{"formula": "H-covered Ge(111)", "case": "neutral N atom on Ge's site, surface supercell of 1.25 nm²", "xc": "HSE06-D3(BJ)//r²SCAN+rVV10", "remark": "r2SCAN+rVV10 missed its lab check", "segregation energy from the eighth atomic layer to the top atomic layer (negative if favourable) [eV]": -1.50, "segregation energy from the eighth atomic layer to the second atomic layer (negative if favourable) [eV]": -0.69, "segregation energy from the eighth atomic layer to the third atomic layer (negative if favourable) [eV]": -0.32, "segregation energy from the eighth atomic layer to the fourth atomic layer (negative if favourable) [eV]": -0.06, "segregation energy from the eighth atomic layer to the top atomic layer, with that site's H gone to the gas as ½ H2 (negative if favourable) [eV]": -0.97}